Simulation summary

wurtzite GaN, Li_Ga, charge -1, spin 1/2, about C3v symmetry, nucleus: Li with 3 N at 1.96 Å, part of the defect, 2.45 Å from the atom with the most spin | HSE06 hybrid DFT | ⁷Li principal hyperfine coupling constant of smallest magnitude -1.58 MHz | intermediate-magnitude principal value of the ⁷Li hyperfine tensor -8.97 MHz | largest-magnitude principal value of the ⁷Li hyperfine tensor -8.97 MHz